Computed values

At the PET-OMAD-S (machine-learned potential) level, Al3Rh (Cmcm, No. 63) shows a bulk elastic modulus of 129 GPa.
At the HSE06+D3(BJ) level, Zr3SeS5 (R3) shows a theoretical minimum direct band gap of 1.946 eV.